Computed values

rev-vdW-DF2 run on MnTiSe3 [#160] (remark: not the ground state) finished: formation enthalpy = -0.73 eV atom⁻¹
PET-OMat-S+D3(BJ) (machine-learned potential) run on As2Te3 [C2/m], neutral Te vacancy (site 1 of 3), 30-atom cell, As-rich finished: formation energy E_f = 1.43 eV
MACE-MPA-0 (machine-learned potential) run on Ba2TiNbO6 [#123] finished: atomic volume = 13.8 Å^3/atom
WC run on Sn, (001) surface slab, ≈9 Å thick, Sn → As substitution at the outermost Sn sites finished: work function = 4.32 eV
WC run on ZnPb(110) slab [#221], thickness t = 10.4 Å finished: surface energy = 0.56 J/m^2
DFT-PBEsol run on LaSO(110) slab [#64], thickness t = 5.4 Å finished: mean distance to the closest neighbouring atom = 2.145 Å, z_max − z_min of the slab's atomic positions = 4.395 Å, shortest interatomic contact = 2.102 Å
DFT (r2SCAN) run on KSn2Cl5 [#140], In dopant on a Sn site (In_Sn), dopant: In, 12.5% finished: M_tot per cell = 1 μ_B, maximum spin magnetic moment on a single atom = 0.264 μ_B
PBE+D3(BJ) run on Hf3TiSe8 [#12] finished: formation enthalpy = -1.26 eV atom⁻¹